First-principles data

Crystal	Space group	System	Functional	Remark	Result
wurtzite AlN	P63mc	vacancy of Al next to a vacancy of N, net spin 1 μB at charge +1 and 0 μB at charge 0, in a metastable form at charge 0	HISS	this method missed its lab check	(+1/0) thermodynamic transition level above the valence band edge 2.23 eV; (+1/0) thermodynamic transition level below the conduction band edge 4.39 eV
hydroxylated α-Al2O3(0001) slab bearing 15.3 bridging OH per square nanometer of surface	-	band of the Si-O stretch of O bonded to two Al and Si (one mode per cell) at the reacting site before the step O-H* + O-SiMe2(NMe2)* → (O)2SiMe2* + HNMe2 (earlier: SiMe2(NMe2)2 binds at O-H and loses NMe2 as HNMe2), 1.4 nm² cell	GGA-PBEsol	not checked against measurements; rough, from few k-points	absolute IR intensity A per cell (E ∥ surface, both directions summed) 27 km/mol
reaction H2* + O* → OH* + H* on Si-terminated Mo3Si(110) precovered with 14.8 Si per nm²	-	1.35 nm² cell	r2SCAN+rVV10//rev-vdW-DF2	the same calculation in rev-vdW-DF2 missed its lab check on clean surfaces' barriers; the surface itself rearranges; the layer has a lower arrangement that the search missed; the barrier may be too high, as the path starts above the reactants' lowest state; a lower path, on which other bonds change too, may exist	barrier height from the separately adsorbed reactants 2.03 eV; reverse activation barrier from the separately adsorbed products 1.41 eV
bixbyite In2O3 exposing an adsorbate-free (111) plane	-	C atom (in CHO2; bonded to H and 2 O) of reacted HCOOH (split into CHO2 (on In) and H (on O)), coverage 0.56 per nm²	r2SCAN ΔSCF on r2SCAN+rVV10 geometries	not checked against measurements; other products may be lower	initial-state contribution to the C 1s core-level shift relative to C bonded to H and 2 O in gaseous HCOOH 0.27 eV
Al2O3 film on (0001)-oriented 4H-SiC	-	O vacancy (charge +2; 1.8 Å into the amorphous Al2O3 from the interface at the C face (000-1) of 4H-SiC; nearest its centre are O at 2.1 Å, Al at 2.1 Å and O at 2.5 Å) in a stack	PBEsol on HSE06 geometries	atoms' shifts narrowly missed their lab check; one small model of the interface; includes a wider rearrangement of the stack; atoms move off their sites	initial-state O 1s binding energy shift due to the defect, for a single atom 3.2 Å from the defect centre -0.24 eV; initial-state C 1s binding energy shift due to the defect, for a single atom 3.3 Å from the defect centre 0.98 eV; initial-state O 1s binding energy shift due to the defect, for a single atom 3.3 Å from the defect centre 0.51 eV; initial-state C 1s binding energy shift due to the defect, for a single atom 3.5 Å from the defect centre 0.44 eV; initial-state Al 2p binding energy shift due to the defect, for a single atom 3.5 Å from the defect centre 0.27 eV
surface reaction Rh(CH2CHCH2)* + H* = Rh* + CH3CHCH2* on the (100) facet of Rh	-	-	r2SCAN+rVV10//rev-vdW-DF2	the same calculation in rev-vdW-DF2 missed its lab check; the saddle is only one stage's, and another may be higher; DFT didn't follow the whole path	barrier height from the separately adsorbed reactants 0.77 eV
amorphous In-Ga-Zn oxide (In:Ga:Zn = 3:1:1)	-	In atom (neighbours O at 2.09, 2.10, 2.28 and 2.29 Å; H at 1.91 Å; nearest metal Ga at 3.19 Å; 1.91 Å from the defect) at an O vacancy holding one H (charge +1; as H on metal; the missing O was bonded to 4 In; nearest metals In at 2.1 Å, In at 2.2 Å, In at 2.6 Å, In at 2.6 Å and In at 3.7 Å)	HSE06 on r2SCAN geometries	such values missed their lab check, which had only other elements; a learned potential made the glass	¹¹⁵In C_Q -298 MHz; quadrupolar asymmetry parameter ηQ 0.74
the aqueous cleavage of the Si-Si bond of SiF2-Si on an edge of a ten-atom cage cut from silicon and capped with H, as on a (100) face (a cluster model of silicon) by OH⁻ with N(CH3)4⁺	-	3 further explicit waters, etchant at 1 mol/L, its parts already together, associative path	ωB97M-V/SMD//B3LYP-D4	this method missed its lab check	electronic energy change on forming the reactant complex from the isolated reactants -33.8 kJ mol⁻¹; ΔE_elec of the first intermediate (adduct) vs. separated reactants -141.2 kJ mol⁻¹; relative electronic energy of TS2 (Si–Si scission, separated reactants = 0) -118.8 kJ mol⁻¹; relative electronic energy of the second intermediate (bond cleaved, new group at the center, separated reactants set to zero) -119.4 kJ mol⁻¹; electronic energy of the third transition state (hydrogen transfer) with respect to the separated reactants -106.2 kJ mol⁻¹; electronic energy of the exit-channel complex relative to the separated-reactant asymptote -234.1 kJ mol⁻¹
clean InP(001)-2×4 with heterodimers	-	reaction As(CH3)3(g) → As(CH3)2* + CH3* (dissociative adsorption; As(CH3)2 goes to the P atom and CH3 to the In atom) at the two atoms of one dimer (bare In and bare P), 2.77 nm² cell	r2SCAN+rVV10	-	TS bond length of the new As-P bond 2.71 angstrom; TS bond length of the new C-In bond 2.78 angstrom; TS bond length of the scissile As-C bond 2.27 angstrom; imaginary wavenumber of the transition state (lower limit) 211 cm^-1
wurtzite GaN	P63mc	Li on Ga's site next to interstitial F, net spin 0 μB at charge -1 and 1 μB at charge -2	DD-r2SCAN	a lower electronic state was found; such values missed their lab check	vertical photoionisation energy for electron release from charge state -2 3.62 eV; vertical emission energy for radiative capture of a hole by the defect in charge state -2 0.07 eV
dissociation of adsorbed Co(CO)3(NO) into adsorbed Co(CO)3 and NO on mixed Al/Co-terminated CoAl(110) precovered with 14.3 aluminum atoms per nm²	-	0.91 nm² cell	harmonic transition-state theory on RPBE//rev-vdW-DF2	the surface itself rearranges; the layer rearranges into a lower form than its reference; an adsorbed state may be short-lived; only an estimate, as no saddle converged; may be too fast, as any rise to the separated fragments isn't counted	200 °C forward rate constant, log10(k/s⁻¹) 8.3; 300 °C forward rate constant, log10(k/s⁻¹) 9.1; 400 °C forward rate constant, log10(k/s⁻¹) 9.7
Fe on Te's site in free-standing monolayer 2H-MoTe2	-	-	HSE06	such values missed their lab check	(+1/0) thermodynamic transition level above the valence band edge 0.41 eV; (+1/0) thermodynamic transition level below the conduction band edge 1.15 eV; charge-state transition energy E(+1/0) on the absolute vacuum scale -4.80 eV; (0/-1) thermodynamic transition level above the valence band edge 1.04 eV; (0/-1) thermodynamic transition level below the conduction band edge 0.53 eV; charge-state transition energy E(0/-1) on the absolute vacuum scale -4.18 eV